Calculated properties

Within DFT (r2SCAN), the (100) surface of Pd2Au3Ag (C2/m) (9.3 Å film) is found to have a specific surface energy of 1.09 J m-2.
the TiAl3-type Pd3Ta (100) surface (7.9 Å thick layer) was studied in PET-MAD-S 1.6 (machine-learned potential), where its specific surface energy equals 2.18 J m-2.
the NbP (110) surface (I41md) (5.9 Å thick layer) was studied in PET-OMAD-S+D3(BJ) (machine-learned potential), where its specific surface energy equals 3.25 J m-2.
the hcp Cu (10-11) surface (9.8 Å thick layer) was studied in MEAM (force field), where its specific surface energy equals 1.28 J m-2. Experiment gives Cu (Fm-3m) a mean surface energy of 1.65 J/m² (solid-vapor).
the zincblende AlN (110) surface (9.2 Å thick layer) was studied in MEAM (force field), where its specific surface energy equals 1.80 J m-2.
Within DFT (r2SCAN), the CoPW (001) surface (Pnma) (6.7 Å thick layer) (remark: doubtful: it includes the strain energy of another functional's geometry) is found to have a specific surface energy of 2.59 J m-2.
Within DFT (r2SCAN), the Bi2GaIn (11-20) surface (R-3m) (6.4 Å thick layer) (remark: doubtful: it includes the strain energy of another functional's geometry) is found to have a specific surface energy of 0.40 J m-2.
the AlCu (10-10) surface (R-3m) (6.4 Å thick layer) was studied in MACE-MPA-0 (machine-learned potential), where its specific surface energy equals 1.00 J m-2.